First-principles data

[HSE06@PBE] Na2SrSiS4 in P-42c, No. 112: calculated band gap = 3.17 eV [experiment: Na2SrSiS4 (trigonal): band gap = 3.87 eV]
[GW (G0W0 from LDA)] wurtzite GaAs in P6_3mc, No. 186: calculated band gap = 0.95 eV [experiment: GaAs (sphalerite, F-43m): band gap = 1.43 eV (at Γ)]